DFT results

NiPd14Cu (space group Amm2, No. 38) | r2SCAN meta-GGA | avg. Bader vol. (Ni) 11.3 Å3 | avg. Bader vol. (Pd) 15.1 Å3 | avg. Bader vol. (Cu) 11.4 Å3
Mn2Pd4Au3 (space group C2/m, No. 12) | r2SCAN meta-GGA | avg. Bader vol. (Mn) 11.0 Å3 | avg. Bader vol. (Pd) 16.2 Å3 | avg. Bader vol. (Au) 18.3 Å3
YNiGa3 (space group I-4m2, No. 119) | r2SCAN meta-GGA | avg. Bader vol. (Y) 16.0 Å3 | avg. Bader vol. (Ni) 15.9 Å3 | avg. Bader vol. (Ga) 17.8 Å3
TaW2Mo (space group F-43m, No. 216) | r2SCAN meta-GGA | avg. Bader vol. (Ta) 14.3 Å3 | avg. Bader vol. (W) 17.4 Å3 | avg. Bader vol. (Mo) 15.8 Å3
Ag5AsS5 (space group C2/m, No. 12) | r2SCAN meta-GGA | avg. Bader vol. (Ag) 19.1 Å3 | avg. Bader vol. (As) 14.9 Å3 | avg. Bader vol. (S) 20.3 Å3
PaTl3Po4 (space group Cmmm, No. 65) | r2SCAN+rVV10 | avg. Bader vol. (Pa) 24.4 Å3 | avg. Bader vol. (Tl) 33.1 Å3 | avg. Bader vol. (Po) 44.7 Å3
La2B3Cl (space group P-6m2) | r2SCAN meta-GGA | avg. Bader vol. (La) 23.9 Å3 | avg. Bader vol. (B) 10.9 Å3 | avg. Bader vol. (Cl) 28.4 Å3
BaSn(BO3)2 (space group R-3) | r2SCAN meta-GGA | avg. Bader vol. (Ba) 24.4 Å3 | avg. Bader vol. (Sn) 9.6 Å3 | avg. Bader vol. (B) 1.7 Å3 | avg. Bader vol. (O) 15.3 Å3
Ta4AlC3 MAX phase | r2SCAN meta-GGA | avg. Bader vol. (Ta) 13.1 Å3 | avg. Bader vol. (Al) 16.4 Å3 | avg. Bader vol. (C) 11.0 Å3
ScZrNiCu (space group F-43m) | r2SCAN meta-GGA | avg. Bader vol. (Sc) 10.9 Å3 | avg. Bader vol. (Zr) 15.3 Å3 | avg. Bader vol. (Ni) 20.6 Å3 | avg. Bader vol. (Cu) 19.3 Å3
Mg2Pd8Sb (space group Immm) | r2SCAN meta-GGA | avg. Bader vol. (Mg) 5.5 Å3 | avg. Bader vol. (Pd) 19.0 Å3 | avg. Bader vol. (Sb) 16.3 Å3
LaPtSnH2 (space group P6_3/mmc, No. 194) | r2SCAN meta-GGA | avg. Bader vol. (La) 21.6 Å3 | avg. Bader vol. (Pt) 23.8 Å3 | avg. Bader vol. (Sn) 23.1 Å3 | avg. Bader vol. (H) 5.9 Å3